Within r²SCAN+rVV10, PbBrI (P2$_{1}$/m) (+2% biaxial strain in the (100) plane) is found to have a lowest Γ-point phonon frequency excluding acoustic modes (imaginary reported as negative) of 11.00 cm⁻¹.
Within r²SCAN+D3(BJ), TlCdCsF4 (I4mm, No. 107) is found to have a lowest Γ-point phonon frequency excluding acoustic modes (imaginary reported as negative) of -55.68 cm⁻¹, a direction-averaged optical dielectric constant of 2.751, a n$_{avg}$ (long-wavelength limit, mean over directions) of 1.659 and a birefringence Δn (n$_{e}$ − n$_{o}$) of 0.006.
Within PBEsol, HfTiO (P3m1) (on the lattice of HfZrO) is found to have a lowest Γ-point phonon frequency excluding acoustic modes (imaginary reported as negative) of 84.61 cm⁻¹.
Within r2SCAN, NaBi$_{2}$TaO$_{6}$ (R3) (+1.5% biaxial strain in the (10-10) plane) is found to have a lowest Γ-point phonon frequency excluding acoustic modes (imaginary reported as negative) of 72.83 cm⁻¹, a direction-averaged optical dielectric constant of 4.970 and a n$_{avg}$ (long-wavelength limit, mean over directions) of 2.229.
hcp Co (P6$_{3}$/mmc) (+3% shear strain between [1-100] and [0001]) was studied in PBEsol, where its lowest Γ-point phonon frequency excluding acoustic modes (imaginary reported as negative) equals 157.4 cm⁻¹.
LaPdGa$_{2}$Al$_{4}$ (P4/mmm) was studied in PBEsol, where its lowest Γ-point phonon frequency excluding acoustic modes (imaginary reported as negative) equals 86.14 cm⁻¹, its ρ$_{ph}$(300 K) in the ab plane equals 14.09 μΩ-cm, its ρ$_{ph}$(300 K) along c equals 26.64 μΩ-cm, its electron-phonon coupling parameter equals 0.269 and its electronic MFP λ$_{e}$ (T = 300 K) equals 15.06 nm.
V$_{3}$Mo$_{5}$ (P4/mmm) was studied in r2SCAN, where its lowest Γ-point phonon frequency excluding acoustic modes (imaginary reported as negative) equals 67.65 cm⁻¹.
InCl (P63/mmc) was studied in PBEsol, where its lowest Γ-point phonon frequency excluding acoustic modes (imaginary reported as negative) equals -62.44 cm⁻¹.
Within PBEsol, Ca$_{2}$Zn$_{2}$Sb$_{2}$O (P6$_{3}$/mmc) is found to have a lowest Γ-point phonon frequency excluding acoustic modes (imaginary reported as negative) of 41.97 cm⁻¹.
Within HSE03, ZrIrCuIn (F-43m) is found to have a lowest Γ-point phonon frequency excluding acoustic modes (imaginary reported as negative) of 85.42 cm⁻¹.
Rb$_{3}$BrI$_{2}$ (P-3m1) was studied in r2SCAN, where its lowest Γ-point phonon frequency excluding acoustic modes (imaginary reported as negative) equals 40.12 cm⁻¹.
Ga$_{2}$Al$_{3}$As$_{5}$ (Cm) was studied in r2SCAN, where its lowest Γ-point phonon frequency excluding acoustic modes (imaginary reported as negative) equals 76.20 cm⁻¹.